DFT results

Formula & Theory & Result \\
\hline
lithium oxide (111) [Fm-3m] on a ZnPdF₆ (01-12) [R-3] substrate & r2SCAN+rVV10 with HSE06 band edges & valence band step from ZnPdF₆ to Li₂O 2.41 eV; conduction band step from ZnPdF₆ to Li₂O 5.17 eV \\
CsAuCl₃ (112) [I4/mmm] on a silicon (110) [Fd-3m] substrate & r2SCAN+rVV10 with HSE06 band edges & valence band step from Si to CsAuCl₃ -0.191 eV; conduction band step from Si to CsAuCl₃ -0.468 eV \\
Hf₂N₂S (01-11) [P-3m1] on a germanium dioxide (100) [P4₂/mnm] substrate & r2SCAN+rVV10 with HSE06 band edges & valence band step from GeO₂ to Hf₂N₂S 3.73 eV; conduction band step from GeO₂ to Hf₂N₂S 1.73 eV \\
BaAgP (0001) [P6₃/mmc] on a Bi₂Te₂Se (0001) [R-3m] substrate & r2SCAN+rVV10 with HSE06 band edges & valence band step from Bi₂Te₂Se to BaAgP 1.05 eV; conduction band step from Bi₂Te₂Se to BaAgP 1.49 eV \\